PBEsol on HSE06 geometries run on alpha-quartz SiO2 in P3221, interstitial Cu, charge 0, spin 1/2, about C2 symmetry (remark: this charge is never the stable one) finished: total spin population on the Cu atoms = 0.36 electrons, total spin population on the O atoms = 0.48 electrons, total spin population on the Si atoms = 0.17 electrons
r2SCAN+rVV10 run on polar orthorhombic HfO2 with Zr substituting for 25% of the cations, stress-free, one quasi-random Hf24Zr8O64 cell, single domain, axis 1 the long one and 3 along the polarization as counted from fluorite finished: e33^clamped-ion = 0.63 C/m2, e33^int = -2.09 C/m2, elastic stiffness coefficient C33, clamped-ion contribution = 447 GPa
r2SCAN+rVV10//PBE0-D3(BJ) run on the gas-phase reaction Pt(CH3)2(CO)2 → Pt(CO)2 + C2H6 (remark: not checked against measurements) finished: ΔrH(298 K) = 6.1 kJ mol⁻¹
PBEsol ΔSCF on r2SCAN+rVV10 geometries run on pristine tungsten (110) substrate, surface W atom (bonded to 10 W, and to Mo of the adsorbate; level with the adsorbate-free surface's top heavy atom) beside reacted MoF6 (split into F4Mo (on W) and 2 × F (on W)), coverage 0.88 per nm² (remark: its lab check passed, but had no case like this; other products may be lower) finished: W 4f7/2 core-level binding energy (CLBE, Fermi-level reference, aligned to one measured peak) = 31.05 eV, W 4f7/2 core-level shift with respect to the substrate line = -0.34 eV
DFT-r2SCAN run on zinc-blende Ge0.5Si0.5, Au interstitial defect finished: net atomic charge of Au from Bader analysis, defect charge state +1 = -0.72 e, net atomic charge of Au from Bader analysis, defect charge state 0 = -0.76 e
DFT-PBEsol run on Al-doped rutile TiO2 with 2 Al replacing Ti and 1 O vacancy per 8 formula units, lowest arrangement found, (101) film at -1% biaxial strain, space group P1, the ideal rutile cell's axes (remark: not checked against measurements; undoped rutile TiO2 comes out much too soft; includes local shifts around the defects) finished: mean polar displacement Δ_Ti along a = 0.037 Å, mean Ti polar displacement along the b axis = 0.038 Å, average polar displacement of Ti along c = 0.045 Å, P_ionic from formal oxidation states = 12.5 μC/cm2
transition-state theory on r2SCAN+rVV10 (no better than guessing on published processes) run on clean Cu(111) vs. SiOCH modelled as methylated a-SiO2 with 2.8 Si-CH3/nm² and 1.4 OH/nm², initial uptake of tricarbonyl(2,3-dimethylbutadiene)ruthenium after the inhibitor butanethiol (100 Pa; a full layer wherever it stays), precursor at 10 Pa (remark: this method missed its lab check on sticking probabilities; first steps on ideal surfaces, not a film's selectivity; one patch of a glass that a learned potential made; the slab may have a lower form; this approach missed its lab check on selectivity; uptake on Cu(111) is rough; uptake on SiOCH may be too low) finished: base-10 logarithm of the uptake rate on Cu(111) relative to SiOCH at 150 °C = -48.9
r2SCAN-D4//ωB97X-D3(BJ) run on gaseous MnCl(CO)4, name: tetracarbonylchloromanganese (remark: not checked against measurements) finished: adiabatic IE = 9.10 eV, EA_v = 2.20 eV, adiabatic EA = 2.62 eV, vertical electron detachment energy of the anion = 2.79 eV